{"compound": "trigonal Sr3Nb2ZrO9", "space_group": "No. 164", "method": "SevenNet-l3i5 (machine-learned potential)", "lowest optical phonon at the zone centre (negative if imaginary) [cm⁻¹]": -64.02}